Computed values

Calculations on the 155Gd Mössbauer parameters of Gd<sub>3</sub>ONSe<sub>2</sub> in C2/m, monoclinic with DFT (r2SCAN) yield a mean isomer shift against a source in SmPd3 of 0.50 mm/s.

With DFT (r2SCAN), we obtain for YSc<sub>3</sub>Cu<sub>2</sub> intermetallic in Pmc2<sub>1</sub>, orthorhombic a field gradient Vzz (Y) of -3.83 ×10²¹ V/m² and a field gradient's asymmetry (Y) of 0.33.